Calculated properties

formula	space group	case	method	remark	result
elementary step SiBr2(CH3)2* + * → SiBr(CH3)2* + Br* on W(110)	-	-	harmonic transition-state theory on r²SCAN+rVV10//rev-vdW-DF2	the same calculation in rev-vdW-DF2 missed its lab check on barriers; the barrier may be too low, as DFT didn't follow the whole path	log10 of the forward rate constant in s⁻¹ at 200 °C 9.5; log10 of the forward rate constant in s⁻¹ at 300 °C 10.0; log10 of the forward rate constant in s⁻¹ at 400 °C 10.4; log10 of the backward rate constant in site⁻¹ s⁻¹ at 300 °C and unit coverages 9.4; log₁₀ of the surface reaction probability per collision from the gas phase at 300 °C 0.0
the reaction TiI2* + H* → TiI* + HI* on Si-terminated TiSi(210) (axes b < c < a)	-	-	rev-vdW-DF2	this method puts whole depositions too far uphill	ΔE of reaction with adsorbates at infinite separation 2.14 eV
(101) surface of α-cristobalite SiO2 with 4.9 Q³ silanols/nm²	-	band of the skeletal bend at C bonded to Mo and O (mixed with the skeletal bend at Mo bonded to five C and O; the 3rd highest in wavenumber of 4 such; one mode per cell) at the reacting site after the step Mo(CO)6 → Mo(CO)5* + CO, A_cell = 1.6 nm²	r²SCAN+rVV10	the product may have lower forms	weight of the assigned motion in the band 61 %
2-atom Cu cluster on TiN(111), with a full layer of O in the places of the next N, and H on one O in three	-	putative global minimum, unreacted with the surface	RPBE	the same calculation in r2SCAN+rVV10 missed its lab check; the intact adatom is only metastable; an idealized termination	cluster binding energy per atom vs. separated adatoms on the surface (positive = bound) 0.99 eV; single-atom removal energy, referenced to an isolated adatom on the surface 1.98 eV
clean monoclinic WO3(001)	-	ordered monolayer of the phosphonic acid C12H11O3P (R-PO(OH)2 → RPO3H* + H*, R = biphenyl-4-yl, H* on a surface anion)	r²SCAN+rVV10 on rev-vdW-DF2 geometries	this kind of calculation missed its lab check; at one density or more, protons moved, so the layer isn't quite the equation's product	packing density with the lower energy per molecule (1.84 vs. 3.69) 3.69 molecules/nm²
free-standing cubic (P-43m) HfO2(111) slab with 5 cation layers	-	2 O replaced by 2 F apiece on each surface per 44 Å² cell	one-shot HSE06 on r²SCAN+rVV10 orbitals and geometries	not checked against measurements; the film left that phase as it relaxed, and what it became depends on the search; the k-mesh can miss a band edge	average ionization potential of the two surfaces 10.16 eV; χ (mean of both faces) 3.45 eV; calculated band-gap energy (counting any surface states) 6.71 eV
low-density a-InGaZnO4 model with ρ = 5.53 g·cm⁻³	-	Ga atom (bonded to 5 O; 3.85 Å from the defect) at interstitial H (charge +1; as a hydroxyl; nearest metals Ga at 2.4 Å, In at 2.7 Å, Ga at 2.8 Å, Zn at 2.9 Å and In at 3.5 Å)	LAK on r²SCAN geometries	such values missed their lab check; a learned potential made the glass	C_Q(⁷¹Ga) 8.9 MHz
reaction Ru(acac)3* → Ru(acac)2* + acac* on Al-terminated RuAl(100) precovered with 1.2 acac per nm²	-	1.61 nm² cell, acac: acetylacetonate	optB88-vdW//rev-vdW-DF2	the same calculation in rev-vdW-DF2 missed its lab check on clean surfaces' barriers; the path may rise further; any barrier to entering the layer is left out; only an estimate, as no saddle converged	ETS − E(gas-phase reactant) -4.30 eV
gas-phase oxidative addition Rh(C2H4)Cp + NH3 → RhH(C2H4)(NH2)Cp	-	-	r²SCAN-D4//ωB97X-D3(BJ)	the same calculation in ωB97M-V missed its lab check on transition metals' reaction enthalpies	reaction enthalpy ΔHr (298 K) -32.0 kJ mol⁻¹
vacuum-separated Hf0.5Zr0.5O2 (100) slab containing 8 cation planes and constructed from the tetragonal structure (space group P42/nmc)	-	indexed on a 3.6 × 3.6 × 5.2 Å cell, Hf and Zr in alternate planes, in-plane lattice relaxed, with areas as cut, bare	LDA on r²SCAN+rVV10 geometries	not checked against measurements	total energy of the corresponding bulk phase relative to the bulk m-phase (P21/c) 84.5 meV per cation
pristine, atomically flat Cu(310) surface of fcc Cu	-	primitive surface unit cell	r²SCAN + Boltzmann transport	this method missed its lab check	1 - p (0 for a specular surface) 0.488; excess resistivity × film thickness per surface, thick-film limit, mean over current directions 6.03 μΩ cm nm; resistivity size-effect coefficient per surface, Δρ × t, thick-film limit, transport along [001] 6.22 μΩ cm nm; resistivity size-effect coefficient per surface, Δρ × t, thick-film limit, transport along [1-30] 5.83 μΩ cm nm; degree of diffuse electron scattering 1 - p without relaxation (0 when purely specular) 0.494; slope of film resistivity versus inverse thickness per surface, thick-film limit, if surface scattering were fully diffuse 12.35 μΩ cm nm
gaseous PbCl3	-	name: lead trichloride	ωB97M-V//ωB97X-D3(BJ)	-	Cl 3p character of the excess-electron orbital in the relaxed anion 64 %; Pb 6s character of the excess-electron orbital in the relaxed anion 21 %; Pb 6p character of the excess-electron orbital in the relaxed anion 13 %; root-mean-square orbital radius r_rms of the excess electron (relaxed anion) 2.4 Å
loss of Br⁻ from MoBr2(CO)4 on gas-phase electron attachment to leave neutral MoBr(CO)4	-	-	r²SCAN-D4//ωB97X-D3(BJ)	not checked against measurements	thermochemical reaction threshold ΔE(0 K) -0.83 eV
amorphous 2:1:2 indium-gallium-zinc oxide	-	O atom (bonded to 2 In and 2 Zn; 3.03 Å from the defect) at an O vacancy holding one H (charge -1; as H on metal; the missing O was bonded to 1 In, 1 Ga and 2 Zn; nearest metals Ga at 1.5 Å, In at 1.9 Å, Zn at 2.2 Å, In at 3.0 Å and In at 3.6 Å)	HSE06 on r²SCAN geometries	such values missed their lab check; a learned potential made the glass; metals trap two of the electrons, and in HSE06 such forms are almost never as stable as charge +1	electric quadrupole coupling constant C_Q of the O-17 nucleus -2.60 MHz
c-boron phosphide	-	Ni in an interstitial position, charge q = 0, n_def = 1×10²⁰ cm⁻³	HSE06 (partly with r²SCAN force constants) + T-matrix and Boltzmann transport	the same calculation in r2SCAN missed its lab check	average phonon-defect scattering rate at 1.5 THz 0.44 ns⁻¹; average phonon-defect scattering rate at 2 THz 3.2 ns⁻¹; average phonon-defect scattering rate at 3 THz 720 ns⁻¹; average phonon-defect scattering rate at 4 THz 27 ns⁻¹; average phonon-defect scattering rate at 6 THz 20 ns⁻¹; average phonon-defect scattering rate at 8 THz 33 ns⁻¹
Si4O5N2/Si(001)	-	Si dangling bond (backed by three Si, a model of the Pb1 centre) near the interface, 1.0 Å into the Si from interface 2, total charge 0, reaction: Si• + NH3 → Si-NH2 + H	RPBE	one path at one site in one model; the bonds that change differ from those named; the released atom ends up bonded, not free; not checked against measurements	energy of the final state with respect to the neutral dangling bond plus free NH3 1.33 eV
gas-phase dissociative ionization e⁻ + ZrF2(NMe2) → ZrF2 + NMe2⁺ + 2 e⁻	-	-	ωB97M-V//ωB97X-D3(BJ)	not checked against measurements; a ground state's spin is unsure; the ion is taken intact, though it has a lower isomer	thermochemical reaction threshold ΔE(0 K) 12.94 eV
the gas-phase dissociation VO(NH2)⁻ → VO + NH2⁻	-	-	ωB97M-V//ωB97X-D3(BJ)	not checked against measurements	dissociation energy at 0 K 3.94 eV
lone Mg adatom on a suspended h-BN sheet, one layer thick, with one SW defect	-	at the global energy minimum	r²SCAN+rVV10	the atom heals the defect	h above the central plane of the sheet 3.60 Å; Bader charge of Mg 0.06 e; Hirshfeld spin moment of Mg 0.00 μB; net magnetic moment (spin) 0 μB; nearest-neighbor Mg–B distance 3.74 Å; nearest-neighbor Mg–N distance 3.79 Å
P at the Σ5 (310)[001] symmetric tilt grain boundary in fcc Rh	-	most stable site, one solute atom per 0.91 nm²	r2SCAN	-	shortest P–Rh interatomic distance involving the solute 2.24 Å; net Bader charge of the P solute 0.15 e; V_Vor(P solute) 11.4 Å^3
HCl(ads) on Cl-precovered Mo(110) with an Cl areal density of 8.9 × 10^14 cm⁻²	-	lateral cell area: 1.12 nm²	r²SCAN+rVV10//rev-vdW-DF2	the same calculation in rev-vdW-DF2 missed its lab check on clean surfaces	E_ads (negative if bound) -0.21 eV
β-Si3N4(0001) surface terminated with 6.0 OH nm⁻² and 6.0 NH nm⁻²	-	reaction O-H* + HfCpCl3 → O-Hf(C5H5)Cl2* + HCl (HfCpCl3 = trichloro(cyclopentadienyl)hafnium), at a gas pressure of 10 Pa, in a 1.50 nm² simulation cell	transition-state theory on rev-vdW-DF2//r²SCAN+rVV10	this method missed its lab check on sticking probabilities; the slab has a lower form	log10(k_−1/s⁻¹) for the reverse step at 250 °C 12.2; log10 of the probability of reaction per gas-surface collision at 250 °C -6.2
polar dissociation of an isolated P(SiH3)2 molecule to P(SiH3)⁻ and SiH3⁺ by electron impact	-	-	r²SCAN-D4//ωB97X-D3(BJ)	not checked against measurements	thermochemical reaction threshold ΔE(0 K) 9.50 eV
MgO	Fm-3m	As on Mg's site, charge +1, no free-carrier scattering, 1e20 defects/cm³	HSE06 (partly with r²SCAN force constants) + T-matrix and Boltzmann transport	the same calculation in r2SCAN missed its lab check on dopants that give free carriers; the defect's scattering is probably a little low	phonon thermal conductivity at 300 K with mean free paths limited to 20 nm by boundary scattering 17.1 W/(m·K); phonon thermal conductivity at 300 K with mean free paths limited to 100 nm by boundary scattering 26.8 W/(m·K); phonon thermal conductivity at 300 K with mean free paths limited to 1000 nm by boundary scattering 36.0 W/(m·K)
RuCl2(CO)2 adsorbed on Ru(0001) precovered with 5.9 Cl per nm²	-	1.02 nm² cell	rev-vdW-DF2	this method missed its lab check on clean surfaces	formation energy referenced to solid Ru and gas-phase CH4, H2O, HCl and H2 2.26 eV; shift in adsorption energy vs. the clean surface (positive if weaker) 2.44 eV
ZrO2 on Al2O3 (both amorphous)	-	O atom (bonded to 4 Al at 1.79 to 2.06 Å; 4.5 Å from the defect's centre; 4.1 Å into the amorphous Al2O3 from the interface) at an O vacancy (charge 0; 3.1 Å into the amorphous Al2O3 from the interface) in a stack	r²SCAN ΔSCF on HSE06 geometries	atoms' shifts narrowly missed their lab check; one small model of the interface; includes a wider rearrangement of the stack; includes this model's interface dipole	core-level shift (CLS) of O 1s from its mean binding energy inside the pristine (defect-free) amorphous ZrO2 2.05 eV
1st TS for Ga-P cleavage with OH⁻(aq) as the etching species and the Ga(OH)2(H2O)-PH2 cluster standing in for GaP	-	6 further explicit waters, etchant at 1 mol/L, hydrolysis; at this point: Ga-P breaks	B3LYP-D4/C-PCM	-	Ga-P bond distance (bond to the leaving group) 3.514 Å; imaginary frequency magnitude 56 cm⁻¹
unsupported ultrathin film of alpha-phase Al2O3 (corundum, R-3c) consisting of 8 cation layers parallel to (11-20)	-	bare slab, Miller indices for a 4.8 × 4.8 × 13.0 Å cell	LDA on r²SCAN+rVV10 geometries	not checked against measurements	surface energy γ (mean of both faces) 2.40 J/m²; energy relative to the bulk α (corundum, R-3c) phase 333.2 meV per cation; magnitude of the vacuum potential step across the slab 0.00 eV
disordered RuO2 layer on Ru(0001), with 3.8 OH per nm² (a model of ruthenium's native oxide)	-	tricarbonyl(trimethylenemethane)ruthenium adsorbed on a full inhibitor layer of bis(dimethylamino)dimethylsilane (bound by SiMe2(NMe2)2 + H* → SiC4H12N* + C2H7N; 1.9 per nm²), less one molecule per cell,, 1.57 nm² cell	optB88-vdW//r²SCAN+rVV10	not checked against measurements; its electronic state is in doubt; one patch of a glass that a learned potential made	energy of molecular adsorption, with negative values meaning bound -0.99 eV
Be–Xe pair (neutral atoms, isolated)	-	lowest-energy spin-unrestricted solution found	scalar-relativistic r²SCAN	-	⟨S²⟩ value at R = 2.6 Å 0.00; ⟨S²⟩ value at R = 2.8 Å 0.00; ⟨S²⟩ value at R = 3 Å 0.00; ⟨S²⟩ value at R = 3.25 Å 0.00; ⟨S²⟩ value at R = 3.5 Å 0.00; ⟨S²⟩ value at R = 3.75 Å 0.00
Be–V pair (neutral atoms, isolated)	-	zero of energy at infinitely separated atoms, lowest electronic state obtained	scalar-relativistic r²SCAN	not checked against measurements; r2SCAN's free V atom has a configuration that isn't the lowest in CCSD(T)	pair potential V(r) at r = 1.2 Å 8.278 eV; pair potential V(r) at r = 1.3 Å 6.061 eV; pair potential V(r) at r = 1.4 Å 4.076 eV; pair potential V(r) at r = 1.5 Å 2.636 eV; pair potential V(r) at r = 1.6 Å 1.495 eV; pair potential V(r) at r = 1.8 Å 0.131 eV
O-site N dopant in amorphous InGaZnO (In/Ga/Zn = 1/4/1)	-	at the oxygen site whose three bonds to gallium measured 1.88, 1.89 and 2.00 Å before defect formation	r2SCAN	a learned potential made the glass; not checked against measurements, and a related check on crystals missed; the RPA puts such levels lower in energy; one site in one model; may include the glass's own relaxation; includes a lasting rearrangement of the glass	transition level (−/+) below Ec 1.26 eV